First-principles data

Sc3CrC3 (Cmcm), (001) surface, no spin by PBEsol => work function 3.72 eV
LiCa3Ga3 (C2/m), (100) surface by r2SCAN => surface energy σ 0.72 J/m^2
(021)-oriented α-PbO2-type MgF2 surface by r2SCAN => surface energy σ 0.88 J/m^2
CuPtSbS3 (P212121, No. 19), temperature: 300 by HSE06 => κ_L,c (300 K, BTE, HSE06) 2.84 W/mK
ordered Mg0.5Cd0.5Se (P-4m2, No. 115) by r2SCAN => r2SCAN phonon thermal conductivity in the a direction at room temperature from Boltzmann transport theory 8.04 W/mK, lattice contribution to the thermal conductivity along b at room temperature (Boltzmann transport, r2SCAN meta-GGA) 8.04 W/mK, c-axis lattice thermal conductivity at room temperature from the Boltzmann transport equation with r2SCAN 6.63 W/mK, Λ at κ_cum/κ_L = 0.5 (r2SCAN phonon BTE, 300 K) 85.9 nm, mean κ_lat at room temperature with no phonon–isotope scattering (r2SCAN phonon BTE) 7.84 W/mK, τ_4ph⁻¹/τ_tot⁻¹ for heat-carrying modes (r2SCAN-BTE, T = 300 K) 20.2 %
La2Au (Pnma) by Meep, on r²SCAN => extinction ratio of the wire grid at 248 nm 19.8 dB, transmission of the wire grid at 248 nm 43 %
Cd3BeS4 (I-42m, No. 121), start: r²SCAN by GW (G0W0 from r²SCAN) => calculated VBM–CBM gap 3.05 eV
LiZr3In4 (P4/mmm) by linear response in r²SCAN => electron-phonon interaction constant λ 0.34
orthorhombic ZnSiN2 by an optimally tuned hybrid with spin-orbit coupling => calculated VBM–CBM gap 5.49 eV
Zn2HfO4 (C2/m, No. 12) by r2SCAN => largest principal value of the r2SCAN BTE lattice thermal conductivity tensor at room temperature 16.76 W/mK
spinel CdIn2O4 (Fd-3m) by r2SCAN => Debye sound velocity 2.93 km s⁻¹, maximum sound velocity over all directions 5.80 km s⁻¹, minimum sound velocity over all directions 2.10 km s⁻¹, characteristic acoustic impedance of the polycrystalline material 38.2 MRayl, Cahill minimum thermal conductivity κ_min at room temperature 0.91 W/mK
Y2FeC2 (Pnma, No. 62) by r2SCAN => shear modulus 68 GPa, elastic modulus (E) 169 GPa
BaZnO2 (P3121, No. 152) by PBE0 (remark: without LO-TO splitting) => top zone-centre optical mode 631 cm^-1
SbAs3Se6 (P-1) by HSE06 => calculated VBM–CBM gap 1.84 eV
(110)-oriented SrZnIn2Sn surface (I4mm, No. 107) by r2SCAN => work function 3.75 eV
AgPS3 (C2/m, No. 12) by r²SCAN+rVV10 => ρ 3.72 g cm⁻³, energy relative to competing phases -1 meV atom⁻¹, cohesive energy per atom 3.43 eV/atom